Formula; Symmetry; System; Functional; Remark; Result
TiN; Fm3̄m; open-type step running in the [112̄] direction on the (111) facet with nitrogen termination, vicinal (7 11 9), 13.4 Å terraces, step height one layer, no reconstruction, lowest-energy PBEsol edge termination at mid-range μ, minimum edge CN = 3 on N, N deficit of 1 per period vs. bulk plus terraces; DFT (PBEsol); "the same calculation in r2SCAN+rVV10 missed its lab check; the unreconstructed terrace may be unstable against steps"; "step formation energy per period (chemical potentials midway between the pure elements' limits) -1927 meV; step formation energy per length (chemical potentials midway between the pure elements' limits) -373.7 meV/Å; step formation energy per period (Ti-rich, at pure Ti's chemical potential) -3871 meV; step formation energy per period (N-rich, at pure N's chemical potential) 16 meV"
surface-hydroxylated anatase TiO₂(001) (4.7 OH_t/nm²); -; "surface Ti atom (bonded to 6 O, and to O of the adsorbate; 3.9 Å below the adsorbate-free surface's top heavy atom) beside adsorbed atomic O, areal coverage of 0.78 per square nanometer"; HSE06 ΔSCF on r²SCAN+rVV10 geometries; "the real surface's full reconstruction is left out; a bond of the surface opens; less sure for a transition metal in a compound"; core-level Ti 2p3/2 binding-energy shift (relative to the substrate's own line) -0.09 eV